Calculated properties

RPBE ΔSCF on r2SCAN+rVV10 geometries run on Mo(110) (clean surface), surface Mo atom (bonded to 10 Mo, and to 2 O of the adsorbate; 0.1 Å above the adsorbate-free surface's top heavy atom; one of 2 alike) beside reacted RuO4 (split into ORu (on Mo) and 3 × O (on Mo)), areal coverage of 0.89 per square nanometer (remark: its lab check passed, but had no case like this; other products may be lower) finished: Mo 3d5/2 binding energy (referenced to the Fermi level, calibrated to one measured line) = 228.11 eV, ΔEB(Mo 3d5/2) relative to the substrate line = 0.21 eV